Computed values

dissociation of adsorbed SiH₂I into adsorbed SiH₂ and I on Mo(321) by harmonic transition-state theory on RPBE//rev-vdW-DF2 (remark: the saddle is mainly another motion than the bond's breaking) -> log10 of the forward rate constant in s⁻¹ (200 °C) 9.5, log10 of the forward rate constant in s⁻¹ (300 °C) 10.0, log10 of the forward rate constant in s⁻¹ (400 °C) 10.4, log10 of the backward rate constant in s⁻¹ (300 °C, per site at unit coverages) -5.9
formation of 2 CHC* from adsorbed CHCCCH on the Si-terminated (011) facet of IrSi (axis lengths c > a > b) by harmonic transition-state theory on optB88-vdW//rev-vdW-DF2 (remark: the same calculation in rev-vdW-DF2 missed its lab check on barriers; the barrier may be too low, as DFT didn't follow the whole path) -> log10 of the forward rate constant in s⁻¹ (200 °C) -4.3, log10 of the forward rate constant in s⁻¹ (300 °C) -1.1, log10 of the forward rate constant in s⁻¹ (400 °C) 1.1, log10 of the backward rate constant in s⁻¹ (300 °C, per site at unit coverages) 5.4, log10 of the reaction probability per collision from the gas (300 °C) 0.0
loss of the CH₃C(O)CC(CH₃)O ligand from adsorbed Ir(CH₃C(O)CC(CH₃)O)(C₂H₄)₂, giving Ir(C₂H₄)₂* + CH₃C(O)CC(CH₃)O*, on Ir(211) by harmonic transition-state theory on rev-vdW-DF2 (remark: this method missed its lab check on barriers) -> log10 of the forward rate constant in s⁻¹ (200 °C) 10.4, log10 of the forward rate constant in s⁻¹ (300 °C) 10.9, log10 of the forward rate constant in s⁻¹ (400 °C) 11.3, log10 of the backward rate constant in s⁻¹ (300 °C, per site at unit coverages) 1.5
dissociation of adsorbed NH₂N into adsorbed NHN and H on Ru(0001) by harmonic transition-state theory on optB88-vdW//rev-vdW-DF2 (remark: the same calculation in rev-vdW-DF2 missed its lab check on barriers) -> log10 of the forward rate constant in s⁻¹ (200 °C) 3.5, log10 of the forward rate constant in s⁻¹ (300 °C) 5.3, log10 of the forward rate constant in s⁻¹ (400 °C) 6.5, log10 of the backward rate constant in s⁻¹ (300 °C, per site at unit coverages) 4.0
CNH₂(ads) → NH₂(ads) + C(ads) on Si-terminated CoSi₂(111) by harmonic transition-state theory on rev-vdW-DF2 (remark: this method missed its lab check on barriers) -> log10 of the forward rate constant in s⁻¹ (200 °C) -3.2, log10 of the forward rate constant in s⁻¹ (300 °C) -0.4, log10 of the forward rate constant in s⁻¹ (400 °C) 1.6
dissociation of adsorbed CF₂O into adsorbed CF₂ and O on Rh(211) by harmonic transition-state theory on rev-vdW-DF2 (remark: this method missed its lab check on barriers) -> log10 of the forward rate constant in s⁻¹ (200 °C) 4.1, log10 of the forward rate constant in s⁻¹ (300 °C) 5.7, log10 of the forward rate constant in s⁻¹ (400 °C) 6.8, log10 of the backward rate constant in s⁻¹ (300 °C, per site at unit coverages) 2.7, log10 of the reaction probability per collision from the gas (300 °C) -4.2
reaction NbHCp2* → NbH(Cp)* + (Cp)* on Si-terminated NbSi2(10-12) by harmonic transition-state theory on rev-vdW-DF2 (remark: this method missed its lab check on barriers; the barrier may be far too high, as the path may not begin at the reactant's lowest pose; the saddle is mainly another motion than the bond's breaking) -> log10 of the forward rate constant in s⁻¹ (200 °C) 0.8, log10 of the forward rate constant in s⁻¹ (300 °C) 3.0, log10 of the forward rate constant in s⁻¹ (400 °C) 4.5, log10 of the backward rate constant in s⁻¹ (300 °C, per site at unit coverages) -7.1
the reaction Mo(NH)F5* → Mo(HF)NF4* on Mo/N-terminated β-Mo2N(001) by harmonic transition-state theory on optB88-vdW//rev-vdW-DF2 (remark: the same calculation in rev-vdW-DF2 missed its lab check on barriers; a lower path, on which other bonds change too, may exist) -> log10 of the forward rate constant in s⁻¹ (200 °C) -0.1, log10 of the forward rate constant in s⁻¹ (300 °C) 2.1, log10 of the forward rate constant in s⁻¹ (400 °C) 3.7, log10 of the backward rate constant in s⁻¹ (300 °C) 9.0
step in which adsorbed CHC and adsorbed O react to give adsorbed C2 and adsorbed OH on Cu(111) by harmonic transition-state theory on RPBE//rev-vdW-DF2 -> log10 of the forward rate constant in s⁻¹ (200 °C, per site at unit coverages) 5.1, log10 of the forward rate constant in s⁻¹ (300 °C, per site at unit coverages) 6.5, log10 of the forward rate constant in s⁻¹ (400 °C, per site at unit coverages) 7.6, log10 of the backward rate constant in s⁻¹ (300 °C, per site at unit coverages) 6.9
the reaction Si2H6* → SiH3SiH2* + H* on Si-terminated C54-TiSi2(111) precovered with 3.7 N(CH3)2 per nm², 1.36 nm² cell by harmonic transition-state theory on r2SCAN+rVV10//rev-vdW-DF2 (remark: the same calculation in rev-vdW-DF2 missed its lab check on clean surfaces' barriers; an adsorbed state may be short-lived; it may split as it lands; the layer rearranges into a higher form than its reference, and a lower one may exist; the barrier may be far too high, as the top wasn't joined to the reactant; no saddle, as the path falls straight to the products) -> log10 of the forward rate constant in s⁻¹ (200 °C) 2.2, log10 of the forward rate constant in s⁻¹ (300 °C) 3.5, log10 of the forward rate constant in s⁻¹ (400 °C) 4.5
reaction tmeda* → CH3N(CH2)CH2CH2N(CH3)CH3* + H* on Co/Si-terminated CoSi(100), tmeda: tetramethylethylenediamine by harmonic transition-state theory on r2SCAN+rVV10//rev-vdW-DF2 (remark: the same calculation in rev-vdW-DF2 missed its lab check on barriers; the slab's lower magnetic state isn't used) -> log10 of the forward rate constant in s⁻¹ (200 °C) 6.0, log10 of the forward rate constant in s⁻¹ (300 °C) 7.2, log10 of the forward rate constant in s⁻¹ (400 °C) 8.0, log10 of the backward rate constant in s⁻¹ (300 °C, per site at unit coverages) 8.6, log10 of the reaction probability per collision from the gas (300 °C) 0.0
reaction Al(C2H5)2(acac)* → Al(C2H5)(acac)* + C2H5* on Al/Ni-terminated NiAl(110), acac: acetylacetonate by harmonic transition-state theory on rev-vdW-DF2 (remark: this method missed its lab check on barriers) -> log10 of the forward rate constant in s⁻¹ (200 °C) 3.5, log10 of the forward rate constant in s⁻¹ (300 °C) 4.9, log10 of the forward rate constant in s⁻¹ (400 °C) 6.0, log10 of the backward rate constant in s⁻¹ (300 °C, per site at unit coverages) 1.2, log10 of the reaction probability per collision from the gas (300 °C) -6.7